Simulation summary

Cs2Li2HfTe4 (C222) was studied in HSE06 hybrid DFT, where its computed VBM–CBM gap equals 2.49 eV.